Calculated properties

Crystal & Theory & Remark & Result \\
\hline
Fm-3m Fe3Al(100) on R-3m LiCoO2(10-14) & r2SCAN+rVV10 & this method failed a lab check: work of separation & work of separation 3.54 J/m² \\
NiSi (111)/Ti$_5$Si$_3$ (10$\bar{1}$0) interface & r2SCAN+rVV10 & - & work of separation 4.50 J/m²; shortest distance across 2.20 Å; contact potential 0.822 eV \\
Na (100)/NdCd (100) interface & r2SCAN+rVV10 & - & work of separation 1.05 J/m²; shortest distance across 3.04 Å; contact potential -1.35 eV \\
InTeBr in bilayer form & r2SCAN+rVV10 & - & work of separation 0.205 J/m²; shear stiffness 11.9 GPa/nm; gap between the layers' outermost nuclei 2.43 Å \\
Gd$_2$Ti$_2$O$_7$ (110)/Ge (110) interface & r2SCAN+rVV10 & - & work of separation 0.790 J/m²; shortest distance across 1.92 Å; interface dipole -1.38 eV \\
Fm-3m Al(110) on Pbcn W2C(010) & r2SCAN+rVV10 & - & work of separation 4.03 J/m²; shortest distance across 2.04 Å; contact potential -0.632 eV \\
Fddd RuGa2(010) on Pnma BaH2(001), fit 2 & r2SCAN+rVV10 & - & work of separation 1.22 J/m²; shortest distance across 1.63 Å; interface dipole 2.69 eV \\
ZrTe (10$\bar{1}$1)/InSe (0001) (P6$_3$/mmc) interface, fit 2 & r2SCAN+rVV10 & this method failed a lab check: work of separation & work of separation 1.24 J/m² \\
NaBiO$_3$ (0001)/CaMg$_2$As$_2$ (0001) interface & r2SCAN+rVV10 & - & work of separation 2.35 J/m²; shortest distance across 1.76 Å; interface dipole 0.528 eV \\
Bi$_2$O$_2$S (011)/tetragonal BaTiO$_3$ (100) interface & r2SCAN+rVV10 & - & work of separation 1.13 J/m²; shortest distance across 1.89 Å; interface dipole -1.51 eV \\
Fe$_3$O$_4$ (100)/MgGeAs$_2$ (001) interface & r2SCAN+rVV10 & this method failed a lab check: work of separation & work of separation 1.34 J/m² \\
CrSb (10$\bar{1}$0)/Nd$_2$S$_3$ (101) interface & r2SCAN+rVV10 & this method failed a lab check: work of separation & work of separation 0.566 J/m² \\
Bi$_2$Ir$_2$O$_7$ (111)/MgBr$_2$ (0001) interface & r2SCAN+rVV10 & this method failed a lab check: work of separation & work of separation 0.358 J/m² \\
CaBr$_2$ (010)/CuInSe$_2$ (101) interface & r2SCAN+rVV10 & - & work of separation 0.433 J/m²; shortest distance across 2.77 Å; interface dipole 0.172 eV \\
Ge$_2$ON$_2$ (110)/Ca$_3$Ti$_2$O$_7$ (110) interface & r2SCAN+rVV10 & - & work of separation 1.92 J/m²; shortest distance across 1.80 Å; interface dipole 1.00 eV \\
ZrGeO$_4$ (001)/Ge$_2$As$_2$Te$_5$ (0001) interface & r2SCAN+rVV10 & - & work of separation 0.332 J/m²; shortest distance across 3.20 Å; interface dipole 0.167 eV \\